Calculated properties

Within CCSD(T)//ωB97X-D3(BJ), the gas-phase dissociative ionization e⁻ + BMe(NH2) → BMe⁺ + NH2 + 2 e⁻ (remark: not checked against measurements) is found to have a 0 K thermochemical threshold energy of 13.30 eV.

adsorption structure of SiH2I2 on bare, non-hydroxylated m-ZrO2(-111) (coverage 0.75 per nm², reacted: split into SiH2I (on O and Zr) and I (on Zr), 1 I-Si bond opened) was studied in ωB97M-V//r2SCAN+rVV10 (remark: not checked against measurements; other products may be lower), where its reactive adsorption energy relative to the gas-phase molecule (negative = exothermic) equals -3.12 eV.

Within optB88-vdW//r2SCAN+rVV10, the reaction O-H* + Hf(OtBu)4 → O-Hf(OtBu)3* + tBuOH (Hf(OtBu)4 = tetrakis(tert-butoxo)hafnium) at a full inhibitor layer of butylphosphonic acid (bound by BuPO3H2 + OH* → PC4H10O3* + H2O; 3.4 per nm²), less one molecule per cell, on amorphous SiO2 with 4.1 OH per nm² (1.45 nm² cell) (remark: not checked against measurements; from a constrained structure, not a true saddle; one patch of a glass that a learned potential made; the slab has a lower form) is found to have a transition-state energy referenced to the reactants at infinite separation of 0.22 eV and a transition-state energy relative to the adsorbed state of 1.95 eV.

diffusion of the Ge interstitial or interstitialcy in bulk diamond-cubic Si (with charge 0) was studied in HSE06 (remark: not checked against measurements), where its migration barrier Em equals 0.68 eV.